Simulation summary

HSE06 run on ordered Hf₀.₅Zr₀.₅O₂ in No. 7, pair made of a lanthanum substitutional on zirconium and an aluminum substitutional on zirconium, alloy in an ordered configuration (remark: the host may rearrange around Al_Zr–La_Zr(0)) finished: metastable (0/1-) defect level above the top of the valence band = 1.88 eV, metastable (0/1-) defect level below the bottom of the conduction band = 3.70 eV
r2SCAN+rVV10 run on PbₓSn₁₋ₓS (x = 0.873) in No. 225, random solid solution finished: mean atomic volume = 26 Å³/atom
r²SCAN run on Y₁₀In₃Sn₃ in No. 189, (101̄1) facet, outermost layer In, subsurface Y, YSn, Y, In, Y, Y and Sn finished: electron work function = 3.4 eV
r²SCAN run on CaP₄ in No. 14, (001) facet, outermost layer Ca, subsurface P, from the bulk band edges finished: ionization potential = 3.8 eV
r²SCAN run on Mn2SnS4 in Cmmm, (010) surface, ending in Mn2S2 over SnS2, from the bulk band edges finished: CBM depth below vacuum = 4.9 eV
r2SCAN+rVV10 with HSE06 band edges run on Rb₂Sb₂Se₃S in No. 1, interstitial hydrogen, growth conditions giving the lowest defect formation energy finished: defect formation energy at mid-gap = 1.18 eV
HSE06 run on Ba5V3O12F in P63/m, (0001) surface, ending in half a plane of Ba over 3 O, from the bulk band edges finished: ionization potential = 6.4 eV
r²SCAN run on TaW in No. 65, (110) facet, outermost layer half a layer of W, subsurface Ta finished: mean of the two principal surface stresses (tension positive) = 3.5 N/m
HSE06 run on Sr₂YCu₂GaO₇ in No. 46, (310) facet, outermost layer Cu, subsurface SrO₂, from the bulk band edges finished: ionization potential = 6.1 eV
r²SCAN run on Sr₂ZnAsN in No. 11, (101̄) facet, outermost layer As, subsurface Sr, from the bulk band edges finished: CBM depth below vacuum = 2.3 eV
r2SCAN with HSE06 band edges run on AgCuIn₂S₄ in No. 121, vacancy on the copper sublattice, growth conditions giving the lowest defect formation energy finished: defect formation energy ΔHD,q (q = 0, EF = EV) = 0.93 eV, defect formation energy ΔHD,q (q = -1, EF = EV) = 1.01 eV
r²SCAN run on Ni₂GaO₄ in No. 227, (110) facet, outermost layer half a layer of O, subsurface half a layer of NiO and NiGaO₂ finished: surface energy = 1.7 J m⁻²
r2SCAN+rVV10 with HSE06 band edges run on Mg₂HgTe₃ in No. 9, magnesium self-interstitial, growth conditions giving the lowest defect formation energy (remark: further charges may be stable) finished: defect formation energy at mid-gap = 1.30 eV
r2SCAN with HSE06 band edges run on MgCoBO₄ in No. 62, silicon substitutional on boron finished: number of singly occupied orbitals in the +1 charge state = 0.00, number of singly occupied orbitals in the 0 charge state = 1
HSE06 run on In4AsP3 in Amm2, In vacancy, site 2a at 0 0 0 (remark: further charges may be stable) finished: (1+/3-) defect level above the top of the valence band = 0.96 eV, (1+/3-) defect level below the bottom of the conduction band = 0.14 eV
r²SCAN run on Nb2CS MAX phase in P63/mmc, neutral Nb vacancy, Nb-rich finished: formation energy without structural relaxation = 1.75 eV, change in total magnetic moment = 0.0 μB
HSE06 run on alpha-Al2O3 in R-3c, vacancy of O next to interstitial H (remark: the atom fills the vacancy) finished: (3+/1+) defect level above the top of the valence band = 2.01 eV, (3+/1+) defect level below the bottom of the conduction band = 6.10 eV, (1+/1-) defect level above the top of the valence band = 6.97 eV, (1+/1-) defect level below the bottom of the conduction band = 1.14 eV
r2SCAN with HSE06 band edges run on Ca₆GaN₅ in No. 193, lithium substitutional on calcium, growth conditions giving the lowest defect formation energy finished: defect formation energy at mid-gap = 1.72 eV
r²SCAN run on Al0.5Ti0.5B2 in P6/mmm, random alloy finished: ΔHf = -0.5 eV/atom
r²SCAN run on SrMg₂InGe in No. 107, (001) facet, outermost layer In, subsurface 2 Mg finished: electron work function = 4.4 eV
r2SCAN+U run on Na₂Mn(SO₄)₂ in No. 15, (111̄) facet, outermost layer Na, subsurface O, O and SO₂ finished: change in distance of the outermost Na atoms from the slab midplane on relaxation = -0.89 Å
r²SCAN run on Cu₀.₃₃₃Ag₂.₆₆₇PSe₄ in No. 31, random solid solution finished: ΔH_mix = 5.0 meV atom⁻¹, Ω (regular solution model) = 0.135 eV per shared site, D_calc = 5.66 g/cm^3, excess volume relative to Vegard's law = 0.5 %
r²SCAN run on SrP₇ in No. 14, (001) facet, outermost layer P, subsurface P, P, P, P and P finished: change in distance of the outermost P atoms from the slab midplane on relaxation = -1.58 Å
HSE06 run on TbBi₂O₄Br in No. 123, vacancy on the bismuth sublattice (remark: further charges may be stable; 4f levels left out) finished: (2+/1+) defect level above the top of the valence band = 0.67 eV, (2+/1+) defect level below the bottom of the conduction band = 1.60 eV, (1+/3-) defect level above the top of the valence band = 1.00 eV, (1+/3-) defect level below the bottom of the conduction band = 1.28 eV
r2SCAN+rVV10 run on C₃H₄KN₃OS₃ in No. 2, (101) facet, outermost layer NS₃, subsurface C₃H₃N finished: surface energy = 0.2 J m⁻²
r2SCAN+U run on calcite-type CoCO₃, neutral vacancy on the oxygen sublattice, under oxygen-rich conditions finished: change in total magnetic moment = 0.0 μB
r²SCAN run on hexagonal FeSn, Al as a dilute alloying solute (remark: it replaces Sn; with a chemical potential of 0.0 eV for the replaced atom) finished: solution energy E_sol (elemental solute reference) = -0.49 eV
r2SCAN with HSE06 band edges run on Sr₆Al₇O₁₆F in No. 122, fluorine self-interstitial (remark: further charges may be stable) finished: (0/1-) defect level above the top of the valence band = 1.73 eV, (0/1-) defect level below the bottom of the conduction band = 3.53 eV
HSE06 run on ferroelectric orthorhombic HfO₂, pair made of a tantalum substitutional on hafnium and an aluminum substitutional on hafnium finished: M_tot (q = +2) = 2 μB, M_tot (q = +1) = 1 μB, M_tot (q = 0) = 0 μB, M_tot (q = -1) = 1 μB, M_tot (q = -2) = 2 μB
HSE06 run on Sr₃CuIrO₆ in No. 15, (111̄) facet, outermost layer Sr, subsurface Sr and 2 O, from the bulk band edges finished: CBM depth below vacuum = 1.4 eV
HSE06 run on c-BAs, pair made of interstitial hydrogen and a beryllium substitutional on boron finished: (0/2-) defect level above the top of the valence band = 1.50 eV, (0/2-) defect level below the bottom of the conduction band = 0.33 eV
r2SCAN with HSE06 band edges run on GaPSeS3 in P1, S on Ga's site, in the growth that favours it most finished: defect formation energy at mid-gap = 1.90 eV